DFT results

Q: What does DFT (r2SCAN) give for the monoclinic Cs2NbBr2I4(110) surface in C2/m (13.6 Å film)?
A: The mean nearest-neighbor separation is 2.937 Å, the slab thickness between the outermost nuclei is 11.71 Å and the minimum interatomic distance is 2.533 Å.

Task: estimate the hybrid DFT (HSE06) result for a Nb-on-Cu substitution in rhombohedral LaCuO3 in R-3c (1 in 8) (remark: doubtful: a missing or small moment may come from starting with too little spin, or none).
Answer: DOS within ~0.4 eV of EF 0.069 states/eV per atom

Task: estimate the hybrid DFT (HSE06) result for a neutral Hf antisite on the Cr site in rhombohedral Hf2ZrCr2N5 in R-3m (40-atom cell).
Answer: total spin moment ms of the cell 19.45 Bohr magnetons and largest atomic spin magnetic moment 2.699 Bohr magnetons

Q: What does DFT-PBEsol give for tetragonal SrMg2InGe in I4mm?
A: The bulk modulus K is 44 GPa.